Computed values

Sc/Ta co-substituted Pca2₁ HfO₂ (Sc on 6.25% of cation sites, Ta on 6.25% of cation sites), stress-free, one quasi-random Hf28Sc2Ta2O64 cell, single domain, axis 1 the long one and 3 along the polarization as counted from fluorite / DFT-r2SCAN (remark: not checked against measurements) / piezoelectric constant d33: -1.5 pm/V / piezoelectric constant d31: -4.3 pm/V / piezoelectric constant d32: -1.7 pm/V / piezoelectric constant d15: -3.6 pm/V / piezoelectric constant d24: 6.7 pm/V / piezoelectric constant d33,f of a clamped film (along c): -3.14 pm/V
wurtzite GaN co-doped with Li (12.5% of cation sites) and Ta (12.5% of cation sites), stress-free, one quasi-random Ga36Li6Ta6N48 cell, single domain / r2SCAN+rVV10 (remark: this method missed its lab check; functionals disagree widely) / piezoelectric constant d33: 0.2 pm/V / piezoelectric constant d33,f of a clamped film (along c): -0.96 pm/V
polar orthorhombic (Pca21) ZrO2 with Sc on 6.25% of the cation sites and Ta on 6.25% of the cation sites, stress-free, one quasi-random Zr28Sc2Ta2O64 cell, single domain, axis 1 the long one and 3 along the polarization as counted from fluorite / DFT-PBEsol (remark: not checked against measurements) / piezoelectric constant d33: -2.4 pm/V / piezoelectric constant d31: -2.9 pm/V / piezoelectric constant d32: -2.9 pm/V / piezoelectric constant d15: -3.5 pm/V / piezoelectric constant d24: 9.6 pm/V / piezoelectric constant d33,f of a clamped film (along c): -4.24 pm/V
polar orthorhombic (Pca21) ZrO2 with Dy on 6.25% of the cation sites and compensating vacancies on 1.56% of the O sites, stress-free, one quasi-random Zr30Dy2O63 cell, single domain, axis 1 the long one and 3 along the polarization as counted from fluorite / DFT (LDA) (remark: not checked against measurements) / piezoelectric constant d33: -3.6 pm/V / piezoelectric constant d31: 0.8 pm/V / piezoelectric constant d32: -3.4 pm/V / piezoelectric constant d15: -1.0 pm/V / piezoelectric constant d24: 9.6 pm/V / piezoelectric constant d33,f of a clamped film (along c): -4.52 pm/V